Simulation summary

- KMnO4 [Pnma], (001) surface, 3.7 Å film: DFT-PBEsol ionization potential 7.50 eV
- YZnAsO [R-3m], (11-20) surface, 5.9 Å film: DFT-PBEsol ionization potential 4.28 eV
- ordered Ga₀.₆Al₀.₄P [C2], (1 0 0) slab, film 8.6 angstroms in thickness: DFT (LDA) ionization potential 4.89 eV
- BaLaNO [Pca21], (100) surface, 11.1 Å film: HISS ionization potential 2.61 eV
- Mg2STe [R3m], (11-20) surface, 10.6 Å film: DFT-r2SCAN ionization potential 5.79 eV
- ordered GaP₀.₅As₀.₅ [P2₁/m], (0 1 0) slab, film 13.7 angstroms in thickness: HSE12 ionization potential 5.41 eV
- SrGe2As2, sheet: HSEsol ionization potential 4.67 eV
- Y₄ScAs₅ [I4/m], (1 0 0) slab, film 9.0 angstroms in thickness: HLE17 ionization potential 4.91 eV
- KIrSe₂ [R3̄m], (112̄0) slab, film 9.7 angstroms in thickness: N12-SX ionization potential 3.77 eV
- CaSn₂O₃ [Pnma], 2D form, N = 2 layers: MS0 ionization potential 5.02 eV
- AuBiO₂ [P2₁/m], (0 0 1) slab, film 11.8 angstroms in thickness: r2SCAN+D3(BJ) ionization potential 4.90 eV
- RhGaSe₃, neutral Ga vacancy defect (Vac_Ga) in a sheet, calculated in a cell of 20 atoms: DFT-PBEsol ionization potential 5.39 eV
- ordered Ge₀.₂₅Si₀.₇₅ [Pmmn], (1 0 0) slab, film thickness: 5.8 Å, termination: H: HISS ionization potential 5.42 eV
- VNICl3, S substituting for Cl (site 3 of 3) in a sheet, 5.56% S: DFT (LDA) (remark: doubtful) ionization potential 6.42 eV
- MgCd2S3 [Cmc21], (100) surface, 18.4 Å film: r2SCAN-L ionization potential 6.34 eV
- TiS₂I₂, 2D form: HISS ionization potential 6.73 eV
- Ca5S4Se [C2/m], (010) surface, 6.0 Å film: HSE12s ionization potential 4.57 eV
- RbCaSb, (100)-oriented film, thickness of about 11 Å, with substitution of the outermost Ca by Ba: HSEsol ionization potential 2.69 eV
- TiNbO₄ [I4₁md], (1 1 0) slab, film 9.4 angstroms in thickness: DFT-PBEsol ionization potential 4.84 eV
- InSiTe₃, Ga-on-In substitution (Ga_In) in a sheet, on 1 of 6 sublattice sites: DFT-HSE06 ionization potential 5.68 eV
- BaYAgSe₃ [Cmcm], (1 1 0) slab, film 8.1 angstroms in thickness: DFT-HSE06 ionization potential 5.24 eV
- Sc2Zr2O7 [C2/m], (010) surface, 4.4 Å film: HLE17 ionization potential 7.53 eV
- NiPS [Pca2₁], (1 1 0) slab, film 7.7 angstroms in thickness: HSE12s ionization potential 5.55 eV
- ordered W₀.₅Mo₀.₅S₀.₅Se₁.₅ [P2₁/m], 2D form, N = 2 layers: DFT (LDA) ionization potential 5.18 eV